Calculated properties

According to r2SCAN+D3(BJ), CdI2-type HfS2 (+0.75% [11-20] uniaxial strain) has a mean lateral strain ε_lat of -0.135 %.